Calculated properties

MnFePtNi9 in P4mm by DFT (LDA) (remark: doubtful: it includes the strain energy of another functional's geometry) -> formation energy -0.03 eV/atom